DFT results

We ran PBEsol on Zn₂Hg₂CdTe₅ (Imm2, No. 44) and found that its K0 is 45 GPa. When ScLa₃O₆ (Cm, No. 8) is calculated with MACE-MPA-0 (machine-learned potential), the K0 is 108 GPa.